| compound | case | method | remark | average initial-state chemical shift in Zn 1s binding energy for the 7 sites that are 4-fold coordinated by oxygen, referenced to the mean over all zinc sites [eV] | average initial-state chemical shift in Zn 1s binding energy for the 5 sites that are 5-fold coordinated by oxygen, referenced to the mean over all zinc sites [eV] |
|---|---|---|---|---|---|
| amorphous indium gallium zinc oxide with an atomic ratio of In:Ga:Zn = 3:2:1 | 12 Zn atoms, quenched structure 6, no defects | DFT (r2SCAN) | not checked against measurements; a learned potential made the glass | 0.08 | -0.12 |